First-principles data

ωB97X-D3(BJ) run on pre-reactive complex for the silylation reaction InF3 + Si2Cl6 → In(SiCl3)F2 + SiCl3F in the gas phase, singlet finished: interatomic distance R(In-F) for the bond cleaved during the reaction = 1.97 Å, In-F Mayer bond order (bond broken by the reaction) = 0.67, length of the silicon–silicon bond that breaks during the reaction = 2.33 Å, Mayer BO for the Si-Si bond that undergoes cleavage = 0.89, r_In–Si (bond formed during the reaction) = 3.62 Å, In-Si MBO (bond formed on reaction) = 0.00
ωB97X-D3(BJ) run on bimolecular gas-phase exchange InH2F + AlH3 → InH3 + AlH2F finished: first reactant's reacting In–F bond length = 1.96 Å, Mayer bond order in reactant 1 of the In–F bond involved in the reaction = 0.80, Hirshfeld charge of In in the first reactant = 0.63 e, R_Al–H (reacting bond in reactant 2) = 1.59 Å, MBO(Al–H) for the reacting bond in the second reactant = 0.95, aluminum partial charge in reactant 2 (Hirshfeld scheme) = 0.49 e